Task: estimate the PBE+U result for SnMnBO4 (Pnma, no. 62).
Answer: cell volume per atom 13.2 Å3/atom

Task: estimate the DFT-PBE result for the Mo-Co compound MoCo (P-6m2, no. 187) (at the lattice parameters of MoRu).
Answer: calculated bandgap energy 0.00 eV

Q: What does PET-OMAD-S (machine-learned potential) give for CdAgPO4 (Cmcm, no. 63)?
A: The cell volume per atom is 12.4 Å3/atom.

Q: What does DFT-PBE give for the Pd-Ag-Cu-Sn compound Pd3AgCu2Sn2 (Pm, no. 6) (+1.6% (001) biaxial strain)?
A: The unit cell dimension a is 5.100 angstrom, the unit-cell edge length b is 4.630 angstrom, the cell length c is 5.621 angstrom, the D_calc is 9.904 g cm⁻³, the ⟨d_NN⟩ is 2.741 angstrom and the longest Cu–X distance (X = first-shell neighbor) is 3.324 angstrom.